| Formula | Space group | System | Theory | Remark | Result |
|---|---|---|---|---|---|
| amorphous oxide of Ga and Zn in the atomic ratio 2:1 | - | O atom (bonded to 3 Ga and 1 Zn; to 2 Ga and 2 Zn without the defect; 2.22 Å from the defect) at an O vacancy (charge +2; the missing O was bonded to 2 Ga and 2 Zn; nearest metals Ga at 2.1 Å, Ga at 2.3 Å, Zn at 2.4 Å, Zn at 2.7 Å and Ga at 3.6 Å) | r²SCAN | not checked against measurements; a learned potential made the glass; without the cell's charged background, about 0.2 eV higher per unit of positive charge; with the core hole its sign may differ | initial-state oxygen 1s core-electron binding energy minus its mean value in the film without defects 1.11 eV; O 1s binding energy shift without final-state effects, relative to the same atom in the absence of the defect 1.15 eV |
| amorphous multicomponent oxide with In, Ga and Zn cations in a mole ratio of 10:1:1 | - | O atom (bonded to 3 In and 1 Ga; 2.98 Å from the defect) at an O vacancy (charge +2; the missing O was bonded to 4 In; nearest metals In at 2.2 Å, In at 2.4 Å, In at 2.7 Å, In at 2.8 Å and In at 3.5 Å) | HSE06 on r2SCAN geometries | such values missed their lab check; a learned potential made the glass | ¹⁷O quadrupole coupling C_Q (eQV_zz/h) -2.80 MHz |
| reaction Co(acac)3* → Co(CH3C(O)CHC(CH2)O)(acac)2* + H* on Si-terminated CoSi2(111) precovered with 4.0 I per nm² | - | 1.49 nm² cell, acac: acetylacetonate | harmonic transition-state theory on rev-vdW-DF2 | this method missed its lab check on clean surfaces' barriers; may be too fast, as any rise to the separated fragments isn't counted | log10(k_f/s⁻¹) at 200 °C -3.3; log10(k_f/s⁻¹) at 300 °C -0.6; log10(k_f/s⁻¹) at 400 °C 1.3; log10 of the reactive sticking probability at 300 °C, assuming no blocking by the layer -11.2 |
| Mo(211) surface carrying 1.0 adsorbed sulfur atoms per nm², with no termination before adsorption | - | in-plane supercell area: 0.97 nm2 | RPBE//r2SCAN+rVV10 | r2SCAN+rVV10 missed its lab check on level shifts; r2SCAN+rVV10's magnetism here may be an artefact | vacuum level relative to the Fermi level 4.00 eV; work function change upon surface modification 0.07 eV |
| theta-Al2O3 | - | aluminum-site vacancy adjacent to nitrogen replacing oxygen (V_Al–N_O), charge -3, spin 1/2, on the Al site with 4 O at a mean 1.77 Å and the O site with 3 Al at a mean 1.83 Å, about Cs symmetry, nucleus: O with 4 Al at 1.80 to 2.03 Å, 2.46 Å from the atom with the most spin, mean of 2 alike | HSE | - | isotropic ¹⁷O HFCC -17.1 MHz; electron–nuclear dipolar coupling constant T for ¹⁷O (A∥ = A_iso + 2T) -5.21 MHz; C_Q(¹⁷O) 1.15 MHz; EFG asymmetry (V_xx − V_yy)/V_zz 0.64; spin-up minus spin-down electron count in the atom's Voronoi cell 0.029 electrons; PAW-sphere s spin population of the atom 0.002 electrons |
| short-circuited TiN(111)/Hf0.5Zr0.5O2(001)/TiN(111) capacitor with a polar Pca2_1 film and Ti-terminated electrodes | - | 8 cation planes thick, ordered alloy, rock-salt TiN strained to fit the film, abrupt single-domain model, polarization counted from cubic fluorite, with 1/2 O added and 1/2 H added for each outermost cation at its top interface, polarized toward the top interface, planes counted from the interface that the polarization points away from | r2SCAN+rVV10 | not checked against measurements | cation–anion polar displacement along the film normal in cation plane 8 0.05 angstrom |
| amorphous InGaZnO4 generated with a cooling rate of 3 K/ps | - | O atom (bonded to 1 In, 1 Ga and 2 Zn at 1.85 to 2.17 Å), pristine, quenched model 6 | r2SCAN with semicore states | such values missed their lab check; a learned potential made the glass | ¹⁷O quadrupole coupling C_Q (eQV_zz/h) 4.48 MHz |
| Ge | - | lithium interstitial adjacent to a substitutional aluminum impurity (Li_i–Al_Ge), at the experimental lattice parameters, charge state 0 | r²SCAN | - | q_Bader(Ge) averaged over 3 atoms 2.3 Å from the defect center -0.54 e; q_Bader(Ge) averaged over 3 atoms 3.2 Å from the defect center -0.14 e; atoms-in-molecules (AIM) charge of one germanium atom 3.7 Å from the defect's center -0.53 e; q_Bader(Ge) averaged over 3 atoms 3.8 Å from the defect center -0.07 e; atoms-in-molecules (AIM) charge of one germanium atom 4.2 Å from the defect's center 0.01 e; q_Bader(Ge) averaged over 3 atoms 5.0 Å from the defect center 0.01 e |
| near-interface Si dangling bond (N3 backbonds) + CH3, Si3N4 on polar GaN | - | 1.0 Å into amorphous Si3N4 from interface 2 (N face, (000-1), of GaN) | r²SCAN | one site in one model; this method missed its lab check | C-H bond distance, charge state 0 1.066 angstrom; harmonic C-H stretch wavenumber, charge state 0 3330 cm-1; anharmonic C-H stretch wavenumber, charge state 0 3214 cm-1; harmonic C-D stretching-mode wavenumber in the 0 charge state 2445 cm-1; anharmonic C-D stretch wavenumber at charge state 0 2382 cm-1 |
| hydroxylated α-cristobalite SiO2(101) (single silanols, 4.9 OH/nm²) | - | reaction O-H* + Si(OEt)4 + H2O → O-Si(OEt)3* + EtOH + H2O (first ligand exchange), computational cell spanning 1.63 nm^2 | r2SCAN+rVV10 | this method missed its lab check on barriers; a higher saddle may lie on the way | reaction barrier with respect to the adsorbed initial state 1.30 eV; transition state energy E_TS referenced to the non-interacting reactants -0.85 eV; reverse activation barrier E_a,r with respect to the adsorbed products 1.15 eV |
| Co interstitial in a-TeO2 | - | q = +2, midgap Fermi level, mean over the most stable site in each supercell | r2SCAN+rVV10 on r2SCAN geometries | not checked against measurements; a learned potential made the glass | formation energy in the Co-rich limit (bulk Co reference) -0.50 eV; incorporation energy relative to an isolated Co atom -5.40 eV |
| reaction Ni(dmap)2* → Ni(dmap)* + dmap* on Al/Ni-terminated NiAl(110) precovered with 4.9 C2H5 per nm² | - | 1.64 nm² cell, dmap: 1-dimethylamino-2-propoxide | harmonic transition-state theory on rev-vdW-DF2 | this method missed its lab check on clean surfaces' barriers; the layer rearranges into a higher form than its reference, and a lower one may exist; the saddle is mainly another motion than the bond's breaking; may be too fast, as any rise to the separated fragments isn't counted; DFT didn't follow the whole path | log10(k_f/s⁻¹) at 200 °C 1.4; log10(k_f/s⁻¹) at 300 °C 3.3; log10(k_f/s⁻¹) at 400 °C 4.7 |
| hexagonal La2O3 | - | silicon replacing lanthanum adjacent to fluorine replacing oxygen (Si_La–F_O), S = 1/2 center of charge +1 and roughly C1 symmetry, on the O site coordinated by 6 La at 2.73 Å on average | HSE | this charge is never the stable one; the cell is far too small for this state | net unpaired spin on all fluorine atoms combined 0.00 electrons; net unpaired spin on all lanthanum atoms combined 0.55 electrons; net unpaired spin on all oxygen atoms combined 0.45 electrons; net unpaired spin on all silicon atoms combined 0.00 electrons |
| baddeleyite (ZrO2) | - | nitrogen replacing oxygen (N_O), O site with 4 Zr ligands, mean bond length 2.21 Å, net spin moment 1 μB when the charge is 0 and 0 μB when it is -1, metastable geometry at charge 0 | HSE | one charge is never the lowest (negative U) | mass-weighted atomic displacement between the relaxed 0 and -1 charge states 2.39 amu^½ Å; largest atom displacement on changing charge state, 0/-1 0.17 angstrom |
| amorphous In-Zn oxide (In:Zn = 1:3) | - | O atom (bonded to 1 In and 3 Zn; 3.89 Å from the defect) at interstitial H (charge +1; as a hydroxyl; nearest metals Zn at 2.2 Å, Zn at 2.3 Å, Zn at 2.5 Å, Zn at 2.7 Å and Zn at 2.7 Å) | LAK on r2SCAN geometries | such values missed their lab check; a learned potential made the glass | ¹⁷O quadrupole coupling C_Q (eQV_zz/h) -2.10 MHz |
| aqueous AlCl2(H2O)-AsH2 + H3PO4 reaction (Al–As cleavage, AlAs cluster model) | - | 1 M etchant, 3 more waters treated explicitly, bond from the metal to the incoming group forms first | ωB97M-V/C-PCM//B3LYP-D4 | this method missed its lab check; includes the metal's uptake of water; the metal may hold too few waters | Gibbs free energy of association of the separated reactants into the reactant complex at 25 °C -10.1 kJ/mol; Gibbs free energy of the first transition state (H transfer) relative to the separated reactants at 25 °C -4.0 kJ/mol; first-intermediate Gibbs energy relative to separated reactants, bond unbroken and no new group apart from water on the metal at 25 °C -77.3 kJ/mol; relative free energy of TS2 at 25 °C (Al-O bond formation, separated reactants taken as zero) -12.1 kJ/mol; ΔG of the second intermediate vs. separated reactants (bond intact, new ligand other than H2O on the metal, 25 °C) -101.1 kJ/mol; TS3 free energy vs. free reactants (Al-As bond rupture, 25 °C) -103.2 kJ/mol |
| 4H-SiC | P6_3mc | tin replacing silicon (Sn_Si), 4H phase, neutral defect on the Si h site | r2SCAN + T-matrix | not checked against measurements | lowest resonance frequency in phonon scattering from the phase shifts, including broad resonances 4.8 THz |
| reaction HCOOH* → HCO* + OH* on Ru(0001) precovered with 1.3 dmbd per nm² | - | 1.59 nm² cell, dmbd: 2,3-dimethylbutadiene | harmonic transition-state theory on r2SCAN+rVV10//rev-vdW-DF2 | the same calculation in rev-vdW-DF2 missed its lab check on clean surfaces' barriers; an adsorbed state may be short-lived | log10 of the backward rate constant in site⁻¹ s⁻¹ at 300 °C and unit coverages 6.6 |
| IrAl | Pm-3m | rhenium diffusing by the vacancy mechanism, on the Ir sublattice, in a pair with one Ir vacancy | r²SCAN | not checked against measurements; the ideal crystal is unstable in this method; an upper bound; activation energies built on it missed their lab check | 3D migration barrier 5.78 eV; highest saddle-point energy for solute jumps, relative to the most stable solute–vacancy pair 5.61 eV |
| Zn/Sn co-substituted wurtzite GaN with cation-site fractions of 25% Zn and 25% Sn | - | single-domain, fully relaxed Ga24Zn12Sn12N48 supercell, one special quasi-random structure | r2SCAN+rVV10 | not checked against measurements; the gap is narrow, which makes responses unsure | elastic modulus C11 292 GPa; elastic modulus C12 123 GPa; elastic modulus C13 96 GPa; elastic modulus C33 320 GPa; elastic modulus C44 74 GPa |
| the gas-phase ligand exchange Zr(N(CH3)2)4 + Zn(C2H5)2 → Zr(N(CH3)2)3(C2H5) + Zn(N(CH3)2)(C2H5) | - | - | ωB97X-D3(BJ) | - | 298 K reaction entropy at 1 bar 10.8 J/(mol K); ΔZPVE from reactants to products 0.8 kJ/mol |
| interstitial O near the interface of amorphous HfO2 on amorphous InGaZn4O7 | - | 0.5 Å into the amorphous InGaZn4O7 from interface 1, bonded to 2 O at charge +2, bonded to 2 Hf + 1 Zn at charge -2 | HSE | one site in one model; the defect moves or rebonds away from this site; its depth differs with its charge; this method missed its lab check | (+2/0) charge transition level above the VBM of amorphous InGaZn4O7 1.02 eV; E_CBM(a-InGaZn4O7) − ε(+2/0) 1.46 eV; (+2/0) charge transition level above the VBM of amorphous HfO2 0.76 eV; E_CBM(a-HfO2) − ε(+2/0) 4.80 eV |
| RuAl | Pm-3m | substitutional-interstitial Cu-C pair (Cu on the Ru site), CsCl structure type, 108-site supercell model, r = 2.25 Å, 4 common host neighbors, C next to 2 Al and 3 Ru | r²SCAN | - | change in relaxation volume upon pair formation 1.0 Å^3; largest shift in position of any host atom 0.44 angstrom; Cu Bader charge -0.42 e; nearest Cu–Al separation 2.63 angstrom; off-center displacement of Cu 0.02 angstrom; C Bader charge -1.52 e |
| InAlP2 (P-4m2) with Cd on 6.25% of the Al sites (6.8×10²⁰ cm⁻³) | - | ordered alloy, periodic array of neutral dopants, at the undoped r2SCAN lattice, no spin-orbit coupling | r²SCAN | not checked against measurements | height of the valence-band maximum (VBM) above the Fermi energy 0.165 eV; Fermi level position below the conduction band minimum 2.073 eV |